Simulation summary

At the DFT (PBE) level, rhombohedral Hf3ZrCN3 in R3m (uniaxial strain ε = -1% along [0001]) shows a volume of 12.0 Å3/atom.
According to DFT (PBE), tetragonal KCu4S3 in P4/mmm (remark: doubtful: it includes the strain energy of another functional's geometry) has a ΔHf of -0.40 eV atom⁻¹.
According to DFT (PBE), Ba2ZrSnO6 in P4/mmm (remark: without LO-TO splitting) has a highest-frequency Γ mode without LO–TO splitting of 719 1/cm.
According to DFT (PBEsol), orthorhombic Pd3Nb2Se8 in Pbam ((001)-plane biaxial strain: -1%) (remark: doubtful) has a harmonic average of the effective mass of holes over crystal directions of 0.758 m_e.